Calculated properties

r2SCAN gives rhombohedral Ag2F3 (#167) (initial space group R-3) a formation energy from the elements of -1.23 eV per atom.
HSEsol gives trigonal SnAlV6 (#143) a calculated band gap E_g of 0.00 eV.
PET-MAD-S 1.6+D3(BJ) (machine-learned potential) predicts that trigonal PoSbBr (#156) has a V/N of 33.1 Å^3/atom.
rVV10 gives C2H8Cl2N4Te2Zn (P-1) a bulk modulus B of 12 GPa.